Q: What does r2SCAN+rVV10 give for Ag2SnSeS2 (100) (Cmc2_1, orthorhombic)?
A: The specific surface energy is 0.31 J/m^2.

Task: estimate the r²SCAN result for HfTaRu2 (110) (Fm-3m, cubic).
Answer: electron work function 4.50 eV

Q: What does r²SCAN give for Zr4PbC2 (Cmcm, orthorhombic)?
A: The elongation of the equilibrium crystal habit is 1.04, the flatness of the minimum-surface-energy crystal shape is 1, the surface area fraction of the dominant form on the equilibrium crystal shape is 47 %, the Wulff-shape surface energy Σγ_hkl A_hkl/ΣA_hkl is 1.586 J/m^2, the E_f of a 5 nm nanoparticle is -0.467 eV atom⁻¹ and the equilibrium morphology sphericity is 0.90.

Task: estimate the r²SCAN result for Y2MoO3(SeO3)3 (P-1).
Answer: ΔHf -2.07 eV atom⁻¹